{"formula": "diamond cubic silicon", "sg": "Fd-3m", "case": "iron at an interstitial site (Feᵢ), charge 0, spin 1, about Td symmetry, nucleus: Si with 4 Si at 2.36 Å, 6.09 Å from the atom with the most spin, mean of 24 alike", "xc": "DD-PBE0 on HSE06 geometries", "net spin within the atom's Voronoi cell [electrons]": -0.001}